Computed values

compound, space group, case, functional, result
lanthanum zinc tin oxide (La2ZnSnO6), P21/c, carriers: holes, "HSE06 with spin-orbit coupling where it matters, averaged at 300 K", average effective mass of holes with the HSE06 hybrid functional 1.27 m0
WMoSe2S2, P-6m2, -, "HSE06 with spin-orbit coupling where it matters, averaged at 300 K", average effective mass of holes with the HSE06 hybrid functional 0.61 m0
barium magnesium phosphide (BaMg2P2), I4/mmm, carriers: holes, "a calculation of masses (PBEsol's bands fitted to HSE06's, with spin-orbit coupling)", average effective mass of holes with the HSE06 hybrid functional 0.56 m0; minimum effective mass of holes over all directions at the HSE06 level 0.33 m0; largest principal hole effective mass (HSE06) 0.87 m0; hole density-of-states effective mass (HSE06) 1.51 m0; assured valence-band density of states effective mass at the HSE06 level 1.51 m0; hole Fermi surface complexity factor (HSE06) 4.5
CuAlAsI, Pmm2, carriers: holes, "a calculation of masses (PBEsol's bands fitted to HSE06's, with spin-orbit coupling)", average effective mass of holes with the HSE06 hybrid functional 0.57 m0; minimum effective mass of holes over all directions at the HSE06 level 0.22 m0; largest principal hole effective mass (HSE06) 10.93 m0; hole density-of-states effective mass (HSE06) 1.27 m0; assured valence-band density of states effective mass at the HSE06 level 1.25 m0; hole Fermi surface complexity factor (HSE06) 3.3
Sr2ZnN2, I4/mmm, -, "HSE06 with spin-orbit coupling where it matters, averaged at 300 K", average effective mass of holes with the HSE06 hybrid functional 1.08 m0
Tl2BaS2, R-3m, carriers: holes, "a calculation of masses (PBEsol's bands fitted to HSE06's, with spin-orbit coupling)", average effective mass of holes with the HSE06 hybrid functional 0.42 m0; minimum effective mass of holes over all directions at the HSE06 level 0.30 m0; largest principal hole effective mass (HSE06) 0.51 m0; hole density-of-states effective mass (HSE06) 0.40 m0; assured valence-band density of states effective mass at the HSE06 level 0.40 m0; hole Fermi surface complexity factor (HSE06) 0.90